Relaxed structures from a DFT study of N on P's site next to a vacancy of P in InP (F-43m)

They can include metastable forms, forms that only their symmetry keeps from distorting, and reference structures, such as a clean host or a free molecule. Many lattices were held, and may come from another functional. Learned potentials proposed many of the starting structures, and made any amorphous part.

A supercell with the defect (108 In, 1 N and 106 P atoms, charge +3), relaxed in r2SCAN:
215
Lattice="0 0 17.7201 0 17.7203 0 -17.7203 0 0" pbc="T T T"
In -17.711 0.07 0.006
In -2.945 2.98 -0.001
In -3.023 14.758 0.006
In -5.933 17.712 -0.001
In -14.553 8.972 0.21
In -11.925 11.599 0.211
P -10.344 7.391 1.442
P -1.52 16.287 1.425
P -16.242 1.52 1.476
P -10.317 1.492 1.493
P -4.458 1.505 1.456
P -13.277 4.435 1.478
P -7.404 4.451 1.481
P -1.452 4.46 1.467
P -16.159 7.414 1.469
P -4.446 7.364 1.493
N -13.199 10.246 1.492
P -7.388 10.324 1.478
P -1.503 10.302 1.528
P -10.368 13.206 1.469
P -4.473 13.289 1.476
P -7.413 16.219 1.467
P -13.255 16.27 1.528
In -11.863 8.909 2.792
In -14.774 0.065 2.942
In -17.691 8.79 2.943
In -3.018 11.821 2.942
In -11.744 14.738 2.943
In -3.01 0.057 2.961
In -11.807 2.963 2.959
In -5.929 2.975 2.959
In -0.011 2.981 2.965
In -14.753 5.89 2.971
In -8.88 5.926 2.965
In -2.949 5.897 2.958
In -5.917 8.854 2.959
In -8.843 11.8 2.97
In -5.935 14.778 2.965
In -8.85 17.717 2.958
In -14.257 11.304 3.056
In -0.334 15.101 3.266
P -13.283 1.481 4.436
P -7.386 1.479 4.433
P -1.476 1.48 4.429
P -16.238 4.431 4.439
P -10.339 4.436 4.433
P -4.432 4.433 4.433
P -13.275 7.436 4.368
P -7.389 7.385 4.434
P -1.471 7.379 4.432
P -16.2 10.331 4.355
P -10.389 10.322 4.368
P -4.434 10.329 4.436
P -13.284 13.247 4.355
P -7.384 13.285 4.439
P -10.332 16.238 4.432
P -4.434 16.243 4.43
P -1.504 13.247 4.454
P -16.2 16.271 4.454
In -5.913 0.007 5.917
In -14.752 2.966 5.914
In -8.864 2.956 5.915
In -2.96 2.96 5.917
In -11.809 5.941 5.879
In -5.909 5.911 5.915
In -0.002 5.897 5.914
In -14.753 8.826 5.919
In -8.894 8.855 5.879
In -2.945 8.859 5.907
In -17.652 11.821 5.904
In -11.779 11.8 5.92
In -5.92 11.799 5.914
In -14.774 14.698 5.904
In -8.85 14.769 5.914
In -11.812 17.712 5.907
In -0.004 0.047 5.954
In -3 14.771 5.954
P -1.441 10.343 7.347
P -13.296 16.208 7.347
P -16.222 1.495 7.404
P -10.343 1.471 7.381
P -4.433 1.48 7.386
P -7.384 4.431 7.385
P -1.477 4.432 7.39
P -13.276 4.455 7.366
P -16.244 7.379 7.381
P -10.339 7.385 7.38
P -4.424 7.39 7.381
P -13.287 10.334 7.372
P -7.408 10.322 7.366
P -16.234 13.28 7.41
P -10.331 13.291 7.381
P -4.448 13.269 7.404
P -7.385 16.245 7.39
P -1.476 16.243 7.385
In -8.868 0.001 8.867
In -2.962 0.009 8.866
In -17.718 2.968 8.877
In -11.813 2.96 8.853
In -5.911 2.958 8.865
In -14.75 5.91 8.859
In -8.86 5.907 8.861
In -2.954 5.915 8.867
In -17.713 8.863 8.854
In -11.807 8.854 8.861
In -5.913 8.859 8.853
In -14.747 11.794 8.876
In -8.863 11.797 8.86
In -2.935 11.797 8.851
In -11.816 14.759 8.854
In -5.922 14.765 8.877
In -0.006 14.773 8.874
In -14.75 17.702 8.851
P -13.287 1.47 10.338
P -7.386 1.475 10.335
P -1.478 1.482 10.336
P -16.233 4.446 10.34
P -10.339 4.43 10.336
P -4.428 4.433 10.335
P -13.284 7.386 10.339
P -7.383 7.386 10.336
P -1.467 7.394 10.335
P -16.237 10.328 10.337
P -10.339 10.331 10.338
P -4.424 10.334 10.338
P -13.281 13.283 10.337
P -7.399 13.28 10.34
P -1.476 13.283 10.336
P -16.236 16.243 10.336
P -10.347 16.234 10.335
P -4.435 16.246 10.336
In -5.914 0.003 11.814
In 0 0.006 11.8
In -14.749 2.976 11.814
In -8.861 2.951 11.809
In -2.956 2.961 11.814
In -17.713 5.919 11.817
In -11.809 5.905 11.814
In -5.904 5.908 11.809
In -14.749 8.865 11.812
In -8.858 8.856 11.814
In -2.937 8.862 11.823
In -11.818 11.795 11.812
In -5.93 11.796 11.814
In -0.004 11.795 11.798
In -14.748 14.772 11.798
In -8.872 14.76 11.817
In -2.959 14.767 11.8
In -11.816 17.704 11.823
P -16.253 1.499 13.273
P -10.341 1.47 13.286
P -4.431 1.478 13.286
P -7.379 4.426 13.283
P -1.474 4.442 13.286
P -13.293 4.458 13.315
P -16.215 7.386 13.296
P -10.335 7.381 13.289
P -4.423 7.387 13.286
P -13.286 10.333 13.309
P -7.412 10.339 13.315
P -1.442 10.332 13.325
P -16.237 13.284 13.26
P -10.34 13.262 13.296
P -4.452 13.3 13.273
P -13.285 16.209 13.325
P -7.395 16.241 13.286
P -1.481 16.248 13.283
In -14.758 0.043 14.722
In -14.781 11.827 14.736
In -2.996 11.805 14.722
In -17.71 14.757 14.704
In -2.96 0.007 14.761
In -17.718 2.977 14.763
In -11.809 2.955 14.752
In -5.906 2.953 14.763
In -14.75 5.946 14.812
In -8.854 5.901 14.752
In -2.947 5.916 14.764
In -17.671 8.836 14.788
In -11.799 8.845 14.771
In -5.909 8.856 14.752
In -8.9 11.796 14.812
In -11.789 14.717 14.788
In -5.93 14.765 14.763
In -8.87 17.714 14.764
P -13.287 1.476 16.242
P -7.39 1.473 16.237
P -1.48 1.491 16.234
P -16.232 4.441 16.243
P -10.329 4.422 16.229
P -4.426 4.436 16.237
P -7.375 7.376 16.229
P -4.43 10.334 16.242
P -7.394 13.279 16.243
P -1.505 13.332 16.217
P -4.444 16.248 16.234
P -16.285 16.271 16.217
P -13.28 7.442 16.308
P -1.461 7.394 16.255
P -16.117 10.315 16.325
P -10.395 10.326 16.308
P -13.268 13.164 16.325
P -10.347 16.228 16.255
In -0.306 11.5 17.416
In -14.453 15.072 17.416
In -11.771 0.044 17.718
In -14.745 2.977 17.71
In -8.85 2.961 17.714
In -17.677 5.937 17.717
In -11.8 5.888 17.699
In -5.915 5.897 17.714
In -8.841 8.847 17.699
In -2.998 8.818 17.718
In -5.931 11.792 17.71
In -8.89 14.724 17.717
